- P6/mmm TaB2(0001) on Fm-3m K2Se(111): r²SCAN+rVV10 closest atomic contact across the interface 3.24 Å, interface dipole 2.92 eV
- Im-3m Ta(100) on Pbca HfO2(010): r²SCAN+rVV10 closest atomic contact across the interface 2.12 Å, interface dipole 0.25 eV
- P2₁3 CoSi(100)/Pa-3 RuSe₂(100) stack: r²SCAN+rVV10 closest atomic contact across the interface 2.18 Å, interface dipole 0.06 eV
- 4H SiC(11-20)/Fdd2 PdF₄(100) stack: r²SCAN+rVV10 closest atomic contact across the interface 1.43 Å
- Fm-3m YH₂(111)/Fm-3m ZrO₂(111) stack: r²SCAN+rVV10 closest atomic contact across the interface 2.20 Å, interface dipole -0.56 eV
- I4/mcm TiSb₂(101)/P6₃/mmc BN(0001) stack: r²SCAN+rVV10 closest atomic contact across the interface 3.53 Å, interface dipole 0.44 eV
- Fm-3m Ag(110)/P-3m1 CaZn₂As₂(0001) stack: r²SCAN+rVV10 closest atomic contact across the interface 2.51 Å, interface dipole 0.12 eV
- Fd-3m LiGa(111) on Cm AlGa3N4(010) [wurtzite (11-20)]: r²SCAN+rVV10 closest atomic contact across the interface 1.84 Å, interface dipole -1.69 eV
- P6₃/mmc Hf(0001)/F-43m InAs(111)A stack: r²SCAN+rVV10 closest atomic contact across the interface 2.56 Å
- P4/mmm TiAl(001)/P2₁2₁2₁ BaGeO₃(001) stack: r²SCAN+rVV10 closest atomic contact across the interface 2.00 Å, interface dipole 3.25 eV
- P2₁3 CoSi(110)/Fm-3m SrO(100) stack: r²SCAN+rVV10 closest atomic contact across the interface 1.72 Å, interface dipole 3.16 eV
- Fd-3m LaMg2(111) on Pnma Cd2GeAs4(001): r²SCAN+rVV10 closest atomic contact across the interface 2.57 Å, interface dipole -1.23 eV
- P2₁3 RhSi(110)/Pa-3 PtAs₂(110) stack: r²SCAN+rVV10 closest atomic contact across the interface 2.26 Å, interface dipole 0.36 eV
- Pm-3m YMg(100)/I-4 ZnGa₂S₄(100) stack: r²SCAN+rVV10 closest atomic contact across the interface 2.57 Å, interface dipole -2.29 eV
- Fm-3m ZrB₁₂(110)/Fm-3m HfO₂(110) stack: r²SCAN+rVV10 closest atomic contact across the interface 1.43 Å, interface dipole 2.80 eV
- Fm-3m Ir(110)/I-43d Bi₄Ge₃O₁₂(110) stack: r²SCAN+rVV10 closest atomic contact across the interface 2.00 Å, interface dipole 0.29 eV
- Cmcm CaAg(010)/I-42d CuAlS₂(110) stack: r²SCAN+rVV10 closest atomic contact across the interface 2.63 Å, interface dipole -1.85 eV
- R-3c LaAlO₃(01-12)/I4/mmm BaO₂(001) stack: r²SCAN+rVV10 closest atomic contact across the interface 2.42 Å
- Fm-3m PaN(110)/F-43m CdS(110) stack: r²SCAN+rVV10 closest atomic contact across the interface 2.68 Å, interface dipole -1.74 eV
- Ibam V₆Si₅(011)/P31c Si₃N₄(10-10) stack: r²SCAN+rVV10 closest atomic contact across the interface 1.77 Å, interface dipole -1.60 eV
- P6₃/mmc Er(0001)/P2/c InTaO₄(010) stack: r²SCAN+rVV10 closest atomic contact across the interface 2.10 Å, interface dipole -0.33 eV
- P4/mmm TiAl(101)/P6₃/mmc InGaO₃(0001) stack: r²SCAN+rVV10 closest atomic contact across the interface 1.80 Å, interface dipole -0.14 eV
- I4/mmm In(101)/F-43m AlSb(111)B stack: r²SCAN+rVV10 closest atomic contact across the interface 2.78 Å, interface dipole -0.39 eV
- P3₁21 BiPO₄(10-10)/Fm-3m SrTe(100) stack: r²SCAN+rVV10 closest atomic contact across the interface 2.37 Å